{"formula": "tetragonal ordered Cd0.2Zn0.8Se", "sg": "I-4m2", "case": "-3% (100) biaxial strain", "xc": "PBE+D3", "CBM effective mass [m0]": 0.09}
{"formula": "monoclinic Sn2GeSiO8", "sg": "P2/m", "xc": "GGA-PBEsol", "CBM effective mass [m0]": 0.23}
{"formula": "tetragonal Ba3HfTi2O9", "sg": "P4mm", "case": "-2% uniaxial strain parallel to [001]", "xc": "r2SCAN+rVV10", "CBM effective mass [m0]": 0.70}
{"formula": "rhombohedral Li16Nb2N8O", "sg": "R-3", "xc": "PW91", "CBM effective mass [m0]": 1.05}
{"formula": "trigonal ordered GaP0.5As0.5", "sg": "P3m1", "xc": "PBEsol+D3", "CBM effective mass [m0]": 0.15}
{"formula": "orthorhombic GaAlB2N4", "sg": "Amm2", "case": "uniaxial [100] strain of +2%, laterally clamped", "xc": "vdW-DF-cx", "CBM effective mass [m0]": 0.47}
{"formula": "orthorhombic TlSbZr2O6", "sg": "Amm2", "xc": "GGA-PBEsol", "CBM effective mass [m0]": 0.37}
{"formula": "HfGeSi2O8", "sg": "Imm2", "case": "at 10 GPa", "xc": "AM05", "CBM effective mass [m0]": 0.41}
{"formula": "trigonal ScAlTe3", "sg": "P3m1", "xc": "r2SCAN+D3(BJ)", "CBM effective mass [m0]": 0.57}
{"formula": "thortveitite-type cadmium pyrovanadate", "case": "-2.4% (001) biaxial strain", "xc": "GGA-PBE", "CBM effective mass [m0]": 1.56}
{"formula": "Na2TaNbO6", "sg": "P4mm", "xc": "r²SCAN", "remark": "doubtful", "CBM effective mass [m0]": 0.45}
{"formula": "hexagonal In2PI", "sg": "P-6m2", "xc": "GGA-PBEsol", "CBM effective mass [m0]": 0.53}
{"formula": "Sc4InN5", "sg": "R-3m", "xc": "GGA-PBEsol", "CBM effective mass [m0]": 0.36}
{"formula": "tetragonal BaFBr", "sg": "P4/nmm", "case": "lattice parameters set to BaFCl values", "xc": "GGA-PBEsol", "CBM effective mass [m0]": 0.48}
{"formula": "monoclinic LaYTa2O8", "sg": "P2", "xc": "r²SCAN", "CBM effective mass [m0]": 1.73}
{"formula": "trigonal InAl2P2As", "sg": "P3m1", "case": "shear strain of +3.38% between the [1-100] and [11-20] directions", "xc": "PBE+D3(BJ)", "CBM effective mass [m0]": 0.37}
{"formula": "tetragonal BaSrHf2O6", "sg": "P4/mmm", "case": "+1.6% (110) biaxial strain", "xc": "GGA-PBE", "CBM effective mass [m0]": 0.46}
{"formula": "RbLiF2", "sg": "C2/c", "case": "+1.6% uniaxial strain along [100]", "xc": "GGA-PBEsol", "CBM effective mass [m0]": 0.54}
{"formula": "monoclinic YLuTa2O8", "sg": "P2", "case": "-1.2% (010) biaxial strain", "xc": "GGA-PBEsol", "CBM effective mass [m0]": 1.69}
{"formula": "ZrO2", "sg": "Pca21", "case": "-1% biaxial strain in the (001) plane", "xc": "LDA", "remark": "doubtful", "CBM effective mass [m0]": 1.19}
{"formula": "elpasolite cesium silver bismuth bromide", "xc": "GLLB-SC", "CBM effective mass [m0]": 0.29}
{"formula": "Pb2ZnI6", "sg": "P3m1", "xc": "PBEsol+D3", "CBM effective mass [m0]": 0.43}
{"formula": "inverse spinel magnesium orthostannate", "sg": "Imma", "xc": "PBE+D3", "CBM effective mass [m0]": 0.29}
{"formula": "tetragonal ordered Sn0.2Si0.8C", "sg": "I-4", "xc": "GGA-PBEsol", "remark": "doubtful", "CBM effective mass [m0]": 0.31}